First-principles data

## bare α-Al2O3(0001), reaction Al* + NbF5(g) → [1 Nb in Al's place, with 2 F adsorbed]* + AlF3(g) at a top Al atom (originally bonded to 3 O), 1.37 nm² cell
rev-vdW-DF2//r2SCAN+rVV10 results
remark: not checked against measurements
ΔE_rxn of the conversion: -1.83 eV

## bare amorphous HfO2, reaction Hf* + ZrCl4(g) → [1 Zr in Hf's place]* + HfCl4(g) at a top Hf atom (originally bonded to 5 O), 1.19 nm² cell
r2SCAN+rVV10 results
remark: not checked against measurements; one patch of a glass that a learned potential made
ΔE_rxn of the conversion: 0.01 eV

## bare beta-Ga₂O₃(010), reaction Ga* + NbF5(g) → [1 Nb in Ga's place, with 2 F adsorbed]* + GaF3(g) at a top Ga atom (originally bonded to 3 O), lateral cell area of 1.37 nm²
r2SCAN+rVV10 results
remark: not checked against measurements; the surface is metastable, as it has a lower form
ΔE_rxn of the conversion: -1.86 eV